With rev-vdW-DF2, we obtain for the band of the bend of CH bonded to two C and Ru (mixed with the C-C stretch of CH bonded to two C and Ru; the 2nd highest in wavenumber of 3 such; 3 modes per cell) at the reacting site before the step O-Ru(EtCp)* + N2H4 → O-Ru(NHNH2)* + EtCpH (earlier: Ru(EtCp)(dmpd) binds at O-H and loses dmpd as Hdmpd; dmpd = 2,4-dimethylpentadienyl) on α-cristobalite SiO2(101) with 4.9 single silanols per nm² (1.6 nm² cell) (remark: not checked against measurements) an infrared intensity (per cell, field normal to the surface) of 11 km/mol.